Simulation summary

[PBEsol on HSE06 geometries] 4H-carborundum, Sc–Mg complex (Sc_Si–Mg_Si), 4H polytype, charge -1, spin 1, on the hexagonal site of Si and the quasi-cubic site of Si, about C1 symmetry, nucleus: C with 3 Si at 1.85 to 1.86 Å and 1 Mg at 2.14 Å, 3.3 Å from the atom with the most spin (remark: the ground state is unsure): isotropic ¹³C hyperfine coupling a = 12.7 MHz, axial ¹³C hyperfine coupling b (A∥ = a + 2b) = 17.2 MHz, net spin on the atom (in its Voronoi cell) = 0.366 electrons
[DD-r²SCAN] zincblende cadmium(II) telluride, F dopant on a Te site, net spin moment: 1 μB for charge 0, 0 μB for charge -1 (remark: one charge is never the lowest (negative U); it has rearranged away from the named sites; such values missed their lab check): vertical photoionization energy (electron release from charge -1) = 1.29 eV, vertical emission energy if radiative (hole capture at charge -1) = 0.51 eV, vertical photoionization energy (hole release from charge 0) = 1.78 eV
[LAK on r²SCAN geometries] amorphous Ga-Zn oxide (Ga:Zn = 1:1), O atom (bonded to 2 Ga and 1 Zn; 2.55 Å from the defect) at interstitial H (charge +1; as a hydroxyl; nearest metals Ga at 2.3 Å, Ga at 2.3 Å, Zn at 2.4 Å, Ga at 2.7 Å and Zn at 3.0 Å) (remark: such values missed their lab check; a learned potential made the glass; includes a lasting rearrangement of the glass): quadrupole coupling C_Q of ¹⁷O = 2.64 MHz
[r²SCAN+rVV10] a-Al₂SiO₅, reaction Si-O + H2 → Si-H + H-O of one molecule with one Si-O bond, at one 1.61 Å bond picked for a low product, with the attacked Si bonded to 4 O, and the leaving O to 1 Si and 1 Al at an angle of 113° to the bond, with the molecule beside it, before it reacts (remark: a learned potential made the glass; other bonds change too): Bader charge of the attacked Si = 3.22 e, Bader charge of the leaving O = -1.62 e, Bader charge of the molecule's attacking H = -0.05 e, Bader charge of the transferred H = 0.05 e